With PBE, we obtain for a neutral barium-on-zirconium antisite defect (Ba_Zr) in Ba₂ZrTiO₆ in P4mm, tetragonal (40-atom supercell, referenced to the pure elements) (remark: doubtful: it includes the strain energy of another functional's geometry) an energy of formation of 12.0 eV.

With r2SCAN, we obtain for a neutral hydrogen interstitial defect (Hᵢ) in MgZn₇O₈ in P3m1, trigonal (48-atom supercell, referenced to the pure elements) (remark: doubtful: it includes the strain energy of another functional's geometry) an energy of formation of 1.6 eV.

With PBEsol, we obtain for a neutral silicon-on-cobalt antisite defect (Si_Co) in Co₃NiSi₈ in Pm3̄m, cubic (24-atom supercell, referenced to the pure elements) an energy of formation of 3.1 eV.

Calculations on a neutral Sn-on-Ge antisite (site 4 of 5) in Sn3Ge5 in P3m1 (32-atom cell, Sn-rich) with PET-OMat-S+D3(BJ) (machine-learned potential) yield an energy of formation of 0.0 eV.

With MACE-MPA-0 (machine-learned potential), we obtain for a neutral native oxygen interstitial (Oᵢ) in SrTiO₃ in Pm, monoclinic (30-atom supercell, referenced to the pure elements) an energy of formation of 1.4 eV.

Calculations on a neutral native copper interstitial (Cuᵢ) in chalcopyrite CuGaS₂ in I4̄2d, tetragonal (32-atom supercell, referenced to the pure elements) with vdW-DF-C09 (remark: doubtful: it includes the strain energy of another functional's geometry) yield an energy of formation of 2.8 eV.

Calculations on a neutral boron-on-phosphorus antisite defect (B_P) (site 2 of 2) in BP in P6̄m2, hexagonal (36-atom cell, P-rich growth conditions) with rev-vdW-DF2 yield an energy of formation of 2.3 eV.

With PBEsol, we obtain for a neutral Zn-on-Hg antisite (site 2 of 2) in CdHg2ZnTe4 in I-4 (32-atom cell, from the pure elements) an energy of formation of -0.4 eV.

Calculations on a neutral beryllium-on-gallium antisite defect (Be_Ga) in Be₃Ga in P6̄m2, hexagonal (48-atom cell, Be-rich growth conditions) with PET-OMat-S (machine-learned potential) yield an energy of formation of 0.6 eV.

Calculations on a neutral calcium vacancy defect (Vac_Ca) (7-fold site) in Ca₃Al₂Ge₂ in Immm, orthorhombic (35-atom supercell, referenced to the pure elements) with PBE yield an energy of formation of 2.2 eV.

Calculations on a neutral argon interstitial defect (Arᵢ) in Cd₃SSeTe in P3m1, trigonal (24-atom supercell, referenced to the pure elements) with r2SCAN yield an energy of formation of 2.3 eV.

Calculations on a neutral native oxygen interstitial (Oᵢ) in Ag₂VAlO₄ in P3̄m1, trigonal (32-atom supercell, referenced to the pure elements) with PBE yield an energy of formation of 0.0 eV.